{"compound": "Pb3ZnS3Se", "space_group": "R3m, #160", "method": "r²SCAN", "remark": "doubtful: the cell's symmetry or starting geometry may have kept it from a lower structure", "average nearest-neighbor distance ⟨dNN⟩ [Å]": 2.861, "cell parameter along the c axis [Å]": 40.71, "avg. NN distance at the Zn site (6 neighbors) [Å]": 2.681}
{"compound": "TiRb2F6", "space_group": "Fm-3m, #225", "system": "keeping the Cs2TiF6 lattice", "method": "HSE06", "average nearest-neighbor distance ⟨dNN⟩ [Å]": 2.183, "avg. NN distance at the Rb site (12 neighbors) [Å]": 3.264}
{"compound": "CoRuY4", "space_group": "I422, #97", "system": "keeping the Sc4RuCo lattice", "method": "r²SCAN", "average nearest-neighbor distance ⟨dNN⟩ [Å]": 2.739, "avg. NN distance at the Y site (4 neighbors) [Å]": 2.739}
{"compound": "La2Al", "space_group": "P4/mmm, #123", "system": "keeping the MgLa2 lattice", "method": "r²SCAN", "average nearest-neighbor distance ⟨dNN⟩ [Å]": 3.427, "avg. NN distance at the Al site (12 neighbors) [Å]": 3.539}
{"compound": "GeC", "space_group": "P63mc, #186", "system": "keeping the SiC lattice", "method": "r²SCAN", "average nearest-neighbor distance ⟨dNN⟩ [Å]": 1.884, "avg. NN distance at the Ge site (4 neighbors) [Å]": 1.886}
{"compound": "YCsSe2", "space_group": "R3m, #160", "system": "keeping the CsScSe2 lattice", "method": "HSE06", "average nearest-neighbor distance ⟨dNN⟩ [Å]": 2.977, "avg. NN distance at the Y site (6 neighbors) [Å]": 2.825}
{"compound": "AlCuNiTi", "space_group": "F-43m, #216", "system": "+1% biaxial strain in (001), no Poisson relaxation", "method": "r²SCAN", "average nearest-neighbor distance ⟨dNN⟩ [Å]": 2.576, "minimum first-shell coordination distance d_min of Cu [Å]": 2.576, "longest center-to-vertex distance in the Cu coordination polyhedron [Å]": 2.576}
{"compound": "CdGeN2", "space_group": "I-42d, #122", "system": "+1.6% biaxial strain in (001), no Poisson relaxation", "method": "r²SCAN", "average nearest-neighbor distance ⟨dNN⟩ [Å]": 1.988, "minimum first-shell coordination distance d_min of N [Å]": 1.882, "longest center-to-vertex distance in the N coordination polyhedron [Å]": 1.882}
{"compound": "Au2AlCaBa", "space_group": "I-4m2, #119", "system": "keeping the BaCaMgAu2 lattice", "method": "r²SCAN", "average nearest-neighbor distance ⟨dNN⟩ [Å]": 3.054, "avg. NN distance at the Al site (8 neighbors) [Å]": 3.095}
{"compound": "InAl4N5", "space_group": "Imm2", "system": "-3% biaxial strain in the (001) plane, other dimensions held", "method": "r²SCAN", "average nearest-neighbor distance ⟨dNN⟩ [Å]": 1.871, "minimum first-shell coordination distance d_min of Al [Å]": 1.837, "longest center-to-vertex distance in the Al coordination polyhedron [Å]": 1.882}
{"compound": "MoTiS4", "space_group": "R3m, #160", "system": "keeping the ZrMoS4 lattice", "method": "r²SCAN+D3(BJ)", "average nearest-neighbor distance ⟨dNN⟩ [Å]": 2.449, "avg. NN distance at the Ti site (6 neighbors) [Å]": 2.447}
{"compound": "BiSeBr", "space_group": "P21/m, #11", "system": "keeping the BiTeBr lattice", "method": "HSE06+D3", "average nearest-neighbor distance ⟨dNN⟩ [Å]": 2.867, "avg. NN distance at the Se site (3 neighbors) [Å]": 2.836}